Relaxed structures from a DFT study of O3 adsorbed on Ir(111) precovered with 1.9 hfac per nm²

They can include metastable forms and reference structures, such as a clean host or a free molecule. Learned potentials proposed many of the starting structures, and made any amorphous part.

A slab (C15F18H3Ir150O9), relaxed in rev-vdW-DF2 with the first 100 atoms held:
195
Lattice="13.643 0 0 -6.8215 11.8152 0 0 0 32.5" pbc="T T F"
Ir 1.364 0.788 6
Ir 4.093 0.788 6
Ir 6.821 0.788 6
Ir 9.55 0.788 6
Ir 12.279 0.788 6
Ir 0 3.151 6
Ir 2.729 3.151 6
Ir 5.457 3.151 6
Ir 8.186 3.151 6
Ir 10.914 3.151 6
Ir -1.364 5.514 6
Ir 1.364 5.514 6
Ir 4.093 5.514 6
Ir 6.822 5.514 6
Ir 9.55 5.514 6
Ir -2.729 7.877 6
Ir 0 7.877 6
Ir 2.729 7.877 6
Ir 5.457 7.877 6
Ir 8.186 7.877 6
Ir -4.093 10.24 6
Ir -1.364 10.24 6
Ir 1.364 10.24 6
Ir 4.093 10.24 6
Ir 6.822 10.24 6
Ir 0 0 8.228
Ir 2.729 0 8.228
Ir 5.457 0 8.228
Ir 8.186 0 8.228
Ir 10.914 0 8.228
Ir -1.364 2.363 8.228
Ir 1.364 2.363 8.228
Ir 4.093 2.363 8.228
Ir 6.822 2.363 8.228
Ir 9.55 2.363 8.228
Ir -2.729 4.726 8.228
Ir 0 4.726 8.228
Ir 2.729 4.726 8.228
Ir 5.457 4.726 8.228
Ir 8.186 4.726 8.228
Ir -4.093 7.089 8.228
Ir -1.364 7.089 8.228
Ir 1.364 7.089 8.228
Ir 4.093 7.089 8.228
Ir 6.821 7.089 8.228
Ir -5.457 9.452 8.228
Ir -2.729 9.452 8.228
Ir 0 9.452 8.228
Ir 2.729 9.452 8.228
Ir 5.457 9.452 8.228
Ir 0 1.575 10.456
Ir 2.729 1.575 10.456
Ir 5.457 1.575 10.456
Ir 8.186 1.575 10.456
Ir 10.914 1.575 10.456
Ir -1.364 3.938 10.456
Ir 1.364 3.938 10.456
Ir 4.093 3.938 10.456
Ir 6.822 3.938 10.456
Ir 9.55 3.938 10.456
Ir -2.729 6.301 10.456
Ir 0 6.301 10.456
Ir 2.729 6.301 10.456
Ir 5.457 6.301 10.456
Ir 8.186 6.301 10.456
Ir -4.093 8.665 10.456
Ir -1.364 8.665 10.456
Ir 1.364 8.665 10.456
Ir 4.093 8.665 10.456
Ir 6.821 8.665 10.456
Ir -5.457 11.027 10.456
Ir -2.729 11.027 10.456
Ir 0 11.027 10.456
Ir 2.729 11.027 10.456
Ir 5.457 11.027 10.456
Ir 1.364 0.788 12.684
Ir 4.093 0.788 12.684
Ir 6.821 0.788 12.684
Ir 9.55 0.788 12.684
Ir 12.279 0.788 12.684
Ir 0 3.151 12.684
Ir 2.729 3.151 12.684
Ir 5.457 3.151 12.684
Ir 8.186 3.151 12.684
Ir 10.914 3.151 12.684
Ir -1.364 5.514 12.684
Ir 1.364 5.514 12.684
Ir 4.093 5.514 12.684
Ir 6.822 5.514 12.684
Ir 9.55 5.514 12.684
Ir -2.729 7.877 12.684
Ir 0 7.877 12.684
Ir 2.729 7.877 12.684
Ir 5.457 7.877 12.684
Ir 8.186 7.877 12.684
Ir -4.093 10.24 12.684
Ir -1.364 10.24 12.684
Ir 1.364 10.24 12.684
Ir 4.093 10.24 12.684
Ir 6.822 10.24 12.684
Ir 0.002 0 14.892
Ir 2.724 0.004 14.884
Ir 5.46 0.007 14.9
Ir 8.17 0.009 14.917
Ir 10.914 0 14.89
Ir -1.364 2.363 14.891
Ir 1.369 2.379 14.901
Ir 4.101 2.379 14.932
Ir 6.814 2.363 14.912
Ir 9.534 2.357 14.902
Ir 0.018 4.735 14.915
Ir 2.732 4.733 14.913
Ir 8.168 4.725 14.932
Ir 10.914 4.719 14.884
Ir -1.351 7.082 14.905
Ir 1.369 7.083 14.901
Ir 4.104 7.073 14.932
Ir 6.825 7.082 14.912
Ir 9.543 7.088 14.901
Ir -2.742 9.443 14.906
Ir 5.47 9.441 14.901
Ir 8.187 9.432 14.918
Ir 0.001 9.468 14.907
Ir 2.737 9.455 14.884
Ir 5.457 4.725 14.981
Ir -2.718 6.278 17.045
Ir -1.365 8.663 17.045
Ir 1.38 8.689 17.045
Ir -2.756 11.029 17.048
Ir 2.699 1.527 17.06
Ir 5.44 1.534 17.15
Ir -0.012 1.569 17.082
Ir 10.925 1.568 17.077
Ir -1.355 3.915 17.072
Ir 4.082 3.887 17.114
Ir 9.605 3.941 17.061
Ir 6.869 3.959 17.113
Ir -0.035 6.299 17.124
Ir 5.419 6.332 17.115
Ir -4.08 8.697 17.128
Ir 4.066 8.717 17.063
Ir -5.483 11.031 17.076
Ir 0.015 11.001 17.129
Ir 5.456 11.041 17.076
Ir 2.743 11.05 17.072
Ir 8.195 1.596 17.195
Ir 1.377 3.921 17.19
Ir 2.701 6.337 17.151
Ir 8.228 6.31 17.155
Ir 6.799 8.663 17.188
O 7.234 3.57 19.048
O 3.566 3.768 19.049
O 5.572 6.849 19.048
C 7.43 2.204 19.115
C 2.284 4.279 19.114
C 6.657 7.703 19.114
C 6.022 1.55 19.23
C 2.423 5.823 19.233
O 0.128 6.587 19.206
C 7.927 6.811 19.233
O -3.901 8.409 19.208
O -0.319 10.996 19.206
C 5.946 0.185 19.717
C 1.28 6.577 19.711
C 9.145 7.431 19.722
H 5.354 2.225 19.785
H 7.675 5.897 19.792
H 3.341 6.064 19.789
F 1.534 2.245 20.142
F 9.57 2.559 20.138
F 5.281 9.381 20.138
C 8.384 1.932 20.298
C 1.568 3.586 20.294
C 6.418 8.669 20.296
F 0.294 4.021 20.444
F 8.631 0.61 20.46
F 7.439 9.545 20.45
F 3.823 0.352 20.735
F 10.16 5.539 20.695
F 2.557 8.255 20.79
C -3.817 6.825 20.974
C 1.46 7.478 20.958
C -1.743 11.713 20.968
F 0.401 8.271 21.153
F -1.802 10.407 21.239
F -2.708 7.49 21.31
F 7.84 2.388 21.451
F 2.222 3.844 21.453
F 6.301 7.972 21.451
F 5.573 0.55 22.037
F 8.98 6.821 22.021
F 1.646 6.716 22.055
O -3.474 10.746 23.877
O -5.512 10.773 24.679
O -4.255 10.722 24.891

A slab (C15F18H3Ir150O9), relaxed in rev-vdW-DF2 with the first 100 atoms held:
195
Lattice="13.643 0 0 -6.8215 11.8152 0 0 0 32.5" pbc="T T F"
Ir 1.364 0.788 6
Ir 4.093 0.788 6
Ir 6.821 0.788 6
Ir 9.55 0.788 6
Ir 12.279 0.788 6
Ir 0 3.151 6
Ir 2.729 3.151 6
Ir 5.457 3.151 6
Ir 8.186 3.151 6
Ir 10.914 3.151 6
Ir -1.364 5.514 6
Ir 1.364 5.514 6
Ir 4.093 5.514 6
Ir 6.822 5.514 6
Ir 9.55 5.514 6
Ir -2.729 7.877 6
Ir 0 7.877 6
Ir 2.729 7.877 6
Ir 5.457 7.877 6
Ir 8.186 7.877 6
Ir -4.093 10.24 6
Ir -1.364 10.24 6
Ir 1.364 10.24 6
Ir 4.093 10.24 6
Ir 6.822 10.24 6
Ir 0 0 8.228
Ir 2.729 0 8.228
Ir 5.457 0 8.228
Ir 8.186 0 8.228
Ir 10.914 0 8.228
Ir -1.364 2.363 8.228
Ir 1.364 2.363 8.228
Ir 4.093 2.363 8.228
Ir 6.822 2.363 8.228
Ir 9.55 2.363 8.228
Ir -2.729 4.726 8.228
Ir 0 4.726 8.228
Ir 2.729 4.726 8.228
Ir 5.457 4.726 8.228
Ir 8.186 4.726 8.228
Ir -4.093 7.089 8.228
Ir -1.364 7.089 8.228
Ir 1.364 7.089 8.228
Ir 4.093 7.089 8.228
Ir 6.821 7.089 8.228
Ir -5.457 9.452 8.228
Ir -2.729 9.452 8.228
Ir 0 9.452 8.228
Ir 2.729 9.452 8.228
Ir 5.457 9.452 8.228
Ir 0 1.575 10.456
Ir 2.729 1.575 10.456
Ir 5.457 1.575 10.456
Ir 8.186 1.575 10.456
Ir 10.914 1.575 10.456
Ir -1.364 3.938 10.456
Ir 1.364 3.938 10.456
Ir 4.093 3.938 10.456
Ir 6.822 3.938 10.456
Ir 9.55 3.938 10.456
Ir -2.729 6.301 10.456
Ir 0 6.301 10.456
Ir 2.729 6.301 10.456
Ir 5.457 6.301 10.456
Ir 8.186 6.301 10.456
Ir -4.093 8.665 10.456
Ir -1.364 8.665 10.456
Ir 1.364 8.665 10.456
Ir 4.093 8.665 10.456
Ir 6.821 8.665 10.456
Ir -5.457 11.027 10.456
Ir -2.729 11.027 10.456
Ir 0 11.027 10.456
Ir 2.729 11.027 10.456
Ir 5.457 11.027 10.456
Ir 1.364 0.788 12.684
Ir 4.093 0.788 12.684
Ir 6.821 0.788 12.684
Ir 9.55 0.788 12.684
Ir 12.279 0.788 12.684
Ir 0 3.151 12.684
Ir 2.729 3.151 12.684
Ir 5.457 3.151 12.684
Ir 8.186 3.151 12.684
Ir 10.914 3.151 12.684
Ir -1.364 5.514 12.684
Ir 1.364 5.514 12.684
Ir 4.093 5.514 12.684
Ir 6.822 5.514 12.684
Ir 9.55 5.514 12.684
Ir -2.729 7.877 12.684
Ir 0 7.877 12.684
Ir 2.729 7.877 12.684
Ir 5.457 7.877 12.684
Ir 8.186 7.877 12.684
Ir -4.093 10.24 12.684
Ir -1.364 10.24 12.684
Ir 1.364 10.24 12.684
Ir 4.093 10.24 12.684
Ir 6.822 10.24 12.684
Ir 0 0 14.891
Ir 2.723 0.003 14.882
Ir 5.46 0.006 14.899
Ir 8.169 0.009 14.918
Ir 10.912 0.001 14.89
Ir -1.364 2.364 14.892
Ir 1.369 2.379 14.901
Ir 4.101 2.379 14.931
Ir 6.815 2.364 14.912
Ir 9.533 2.359 14.906
Ir 0.019 4.733 14.918
Ir 2.732 4.733 14.913
Ir 8.17 4.73 14.937
Ir 10.914 4.721 14.887
Ir -1.351 7.08 14.909
Ir 1.368 7.081 14.903
Ir 4.102 7.072 14.933
Ir 6.825 7.082 14.913
Ir 9.543 7.089 14.906
Ir -2.741 9.443 14.905
Ir 5.469 9.442 14.901
Ir 8.185 9.432 14.917
Ir 0 9.466 14.908
Ir 2.736 9.454 14.884
Ir 5.462 4.725 14.978
Ir -1.366 8.662 17.048
Ir 1.378 8.685 17.048
Ir -2.755 11.03 17.044
Ir 2.699 1.525 17.059
Ir 5.441 1.532 17.147
Ir -0.012 1.569 17.084
Ir 10.924 1.57 17.079
Ir -1.353 3.915 17.076
Ir 4.09 3.888 17.105
Ir 9.604 3.945 17.066
Ir 6.871 3.961 17.119
Ir -2.722 6.281 17.056
Ir -0.034 6.297 17.129
Ir 5.42 6.327 17.111
Ir -4.078 8.696 17.126
Ir 4.062 8.718 17.063
Ir -5.485 11.033 17.072
Ir 0.012 10.999 17.13
Ir 2.74 11.05 17.072
Ir 5.455 11.043 17.076
Ir 8.193 1.594 17.198
Ir 1.388 3.916 17.198
Ir 2.698 6.336 17.157
Ir 8.234 6.321 17.182
Ir 6.786 8.661 17.185
O 3.623 3.8 19.045
O 5.573 6.814 19.049
C 7.419 2.195 19.118
O 7.228 3.561 19.054
C 2.326 4.27 19.116
C 6.615 7.713 19.11
C 6.009 1.538 19.226
C 2.417 5.82 19.238
O 0.112 6.549 19.211
O -3.955 8.526 19.208
O -0.329 10.985 19.206
C 7.936 6.872 19.25
C 5.954 0.177 19.729
C 1.247 6.522 19.742
H 5.342 2.212 19.785
H 7.709 5.973 19.841
H 3.326 6.081 19.801
C 9.059 7.62 19.802
F 1.716 2.193 20.141
F 9.572 2.489 20.134
F 5.1 9.262 20.131
C 8.366 1.914 20.306
C 1.647 3.536 20.289
C 6.315 8.688 20.268
F 0.345 3.876 20.408
F 7.234 9.679 20.357
F 8.563 0.585 20.498
F 3.803 0.039 20.669
O -2.234 4.637 20.775
F 2.31 8.358 20.755
C 1.396 7.386 21.019
C -1.709 11.702 20.995
C -4.082 7.4 21.256
F -2.739 7.366 21.277
F 0.246 7.967 21.365
F -1.523 10.457 21.443
F 7.839 2.412 21.451
F 2.261 3.842 21.458
F 6.315 8.023 21.451
F 9.086 6.251 21.772
F 5.405 0.758 21.978
O -2.106 4.362 22.026
F 1.852 6.652 22.049
F -4.488 8.419 22.039
O -1.207 4.994 22.681

A slab (C15F18H3Ir150O6), relaxed in rev-vdW-DF2 with the first 100 atoms held:
192
Lattice="13.643 0 0 -6.8215 11.8152 0 0 0 30" pbc="T T F"
Ir 1.364 0.788 6
Ir 4.093 0.788 6
Ir 6.821 0.788 6
Ir 9.55 0.788 6
Ir 12.279 0.788 6
Ir 0 3.151 6
Ir 2.729 3.151 6
Ir 5.457 3.151 6
Ir 8.186 3.151 6
Ir 10.914 3.151 6
Ir -1.364 5.514 6
Ir 1.364 5.514 6
Ir 4.093 5.514 6
Ir 6.822 5.514 6
Ir 9.55 5.514 6
Ir -2.729 7.877 6
Ir 0 7.877 6
Ir 2.729 7.877 6
Ir 5.457 7.877 6
Ir 8.186 7.877 6
Ir -4.093 10.24 6
Ir -1.364 10.24 6
Ir 1.364 10.24 6
Ir 4.093 10.24 6
Ir 6.822 10.24 6
Ir 0 0 8.228
Ir 2.729 0 8.228
Ir 5.457 0 8.228
Ir 8.186 0 8.228
Ir 10.914 0 8.228
Ir -1.364 2.363 8.228
Ir 1.364 2.363 8.228
Ir 4.093 2.363 8.228
Ir 6.822 2.363 8.228
Ir 9.55 2.363 8.228
Ir -2.729 4.726 8.228
Ir 0 4.726 8.228
Ir 2.729 4.726 8.228
Ir 5.457 4.726 8.228
Ir 8.186 4.726 8.228
Ir -4.093 7.089 8.228
Ir -1.364 7.089 8.228
Ir 1.364 7.089 8.228
Ir 4.093 7.089 8.228
Ir 6.821 7.089 8.228
Ir -5.457 9.452 8.228
Ir -2.729 9.452 8.228
Ir 0 9.452 8.228
Ir 2.729 9.452 8.228
Ir 5.457 9.452 8.228
Ir 0 1.575 10.456
Ir 2.729 1.575 10.456
Ir 5.457 1.575 10.456
Ir 8.186 1.575 10.456
Ir 10.914 1.575 10.456
Ir -1.364 3.938 10.456
Ir 1.364 3.938 10.456
Ir 4.093 3.938 10.456
Ir 6.822 3.938 10.456
Ir 9.55 3.938 10.456
Ir -2.729 6.301 10.456
Ir 0 6.301 10.456
Ir 2.729 6.301 10.456
Ir 5.457 6.301 10.456
Ir 8.186 6.301 10.456
Ir -4.093 8.665 10.456
Ir -1.364 8.665 10.456
Ir 1.364 8.665 10.456
Ir 4.093 8.665 10.456
Ir 6.821 8.665 10.456
Ir -5.457 11.027 10.456
Ir -2.729 11.027 10.456
Ir 0 11.027 10.456
Ir 2.729 11.027 10.456
Ir 5.457 11.027 10.456
Ir 1.364 0.788 12.684
Ir 4.093 0.788 12.684
Ir 6.821 0.788 12.684
Ir 9.55 0.788 12.684
Ir 12.279 0.788 12.684
Ir 0 3.151 12.684
Ir 2.729 3.151 12.684
Ir 5.457 3.151 12.684
Ir 8.186 3.151 12.684
Ir 10.914 3.151 12.684
Ir -1.364 5.514 12.684
Ir 1.364 5.514 12.684
Ir 4.093 5.514 12.684
Ir 6.822 5.514 12.684
Ir 9.55 5.514 12.684
Ir -2.729 7.877 12.684
Ir 0 7.877 12.684
Ir 2.729 7.877 12.684
Ir 5.457 7.877 12.684
Ir 8.186 7.877 12.684
Ir -4.093 10.24 12.684
Ir -1.364 10.24 12.684
Ir 1.364 10.24 12.684
Ir 4.093 10.24 12.684
Ir 6.822 10.24 12.684
Ir -0.002 0.006 14.88
Ir 10.911 0.009 14.907
Ir 1.358 2.371 14.888
Ir 4.097 2.377 14.917
Ir 6.82 2.36 14.891
Ir 9.553 2.358 14.902
Ir 12.246 2.352 14.938
Ir -0.007 4.74 14.913
Ir 2.74 4.729 14.909
Ir 8.187 4.725 14.878
Ir 10.903 4.721 14.931
Ir -4.087 7.093 14.899
Ir -1.364 7.083 14.929
Ir 1.369 7.073 14.933
Ir 4.089 7.076 14.898
Ir 6.809 7.082 14.892
Ir -5.45 9.445 14.91
Ir -2.728 9.433 14.924
Ir 0.004 9.439 14.898
Ir 5.438 9.445 14.908
Ir 2.743 9.452 14.944
Ir -4.084 11.814 14.877
Ir -1.356 11.807 14.882
Ir 1.394 11.795 14.907
Ir 5.47 4.714 14.964
Ir 8.163 6.32 17.045
Ir 6.837 8.698 17.045
Ir 5.509 11.049 17.049
Ir 5.437 1.537 17.06
Ir 8.125 1.547 17.091
Ir 0.015 1.582 17.083
Ir 2.706 1.559 17.072
Ir -1.364 3.946 17.076
Ir 1.346 3.911 17.061
Ir 4.108 3.901 17.124
Ir 6.859 3.95 17.118
Ir 9.544 4.016 17.088
Ir -4.109 8.688 17.121
Ir 1.36 8.68 17.054
Ir 4.121 8.69 17.111
Ir -0.014 11.029 17.067
Ir 2.716 11.037 17.128
Ir -5.449 11.054 17.061
Ir -2.728 11.056 17.071
Ir -2.737 6.333 17.189
Ir 0.004 6.291 17.16
Ir 2.735 6.273 17.155
Ir 5.468 6.346 17.184
Ir -1.333 8.684 17.163
Ir 10.913 1.594 17.323
O 8.321 3.641 18.823
C 8.497 2.241 19.025
O 4.5 8.305 19.043
C 4.739 6.95 19.109
C -2.898 7.277 19.107
O -3.989 8.114 19.051
O 3.007 11.323 19.117
O 3.87 3.884 19.194
C 3.346 6.239 19.228
C -1.649 8.202 19.237
C 10.525 0.636 19.308
C 9.962 1.961 19.251
O 0.162 6.613 19.262
H 10.497 2.739 19.81
C 3.378 4.889 19.762
H 2.692 6.886 19.822
C -0.441 7.605 19.752
H -1.939 9.098 19.797
F 5.624 11.159 19.927
F 6.316 2.267 20.026
F 6.863 7.39 20.116
C 7.583 1.814 20.189
C 11.702 0.423 20.274
F 7.525 0.475 20.336
F 12.525 1.493 20.344
F -2.173 5.317 20.322
F 9.332 5.765 20.314
C -3.091 6.321 20.308
C 5.71 6.712 20.283
F 6.012 5.398 20.434
F 1.489 8.593 20.72
F 1.411 4.246 20.874
C 0.231 8.187 21.022
C 2.71 4.562 21.119
F 8.049 2.335 21.352
F 5.155 7.133 21.446
F 11.214 0.195 21.513
F -2.939 7.005 21.475
F -0.436 9.244 21.513
F 3.297 3.517 21.714
F 2.736 5.611 21.957
F 0.305 7.242 21.976
